Computed values

[scalar-relativistic r2SCAN] free pair of neutral magnesium and tantalum atoms, lowest electronic state located, positive if the negative end points away from Ta: net electric dipole at a pair distance of 0.25 Å = 1.65 D, net electric dipole at a pair distance of 0.3 Å = 1.56 D, net electric dipole at a pair distance of 0.35 Å = 1.33 D, net electric dipole at a pair distance of 0.4 Å = 1.07 D, net electric dipole at a pair distance of 0.45 Å = 0.43 D, net electric dipole at a pair distance of 0.5 Å = -0.40 D
[PBE0-D3(BJ)] gaseous HfEt: magnitude of the dipole moment = 0.16 D, E_HOMO = -4.37 eV, theoretical HOMO-LUMO separation = 2.88 eV, ZPE = 161.4 kJ/mol, standard molar entropy at 298 K = 323 J/(mol K), harmonic wavenumber of the strongest infrared band = 3033 cm-1